methylated amorphous SiO2 (a model of SiOCH), with 2.8 Si-CH3 and 1.4 OH per nm², reaction C-H* + RuO4 → C-(RuO4·H)* at a full inhibitor layer of 1,3-dimethylimidazol-2-ylidene (bound by IMe + H* → C5H9N2*; 0.7 per nm²), 1.45 nm² cell by optB88-vdW//r2SCAN+rVV10 (remark: not checked against measurements; an unconfirmed saddle; one patch of a glass that a learned potential made; the slab may have a lower form) -> energy of the transition state with respect to the separated reactants 0.67 eV, transition-state energy relative to the adsorbed state 1.20 eV, shift of the transition-state energy by the inhibitor, inhibited less uninhibited surface, each at its best site -0.01 eV